Formula & Symmetry & System & Theory & Ionization potential [eV] \\
\hline
rhombohedral Bi(11-20) slab & R-3m & slab thickness = 6.9 Å & DFT-PBE & 4.4 \\
HgGeSe2(100) slab & Pmn21 & slab thickness = 3.9 Å & DFT-HSE06 & 6.0 \\